{"compound": "Zr2TiSnS8", "space_group": "C2/m, #12", "system": "neutral Sn_S (next to 1 Sn and 2 Zr), 24-atom cell", "method": "r2SCAN0", "remark": "doubtful", "net spin magnetisation per cell [μ_B]": 0.500, "maximum local spin moment [μ_B]": 0.806}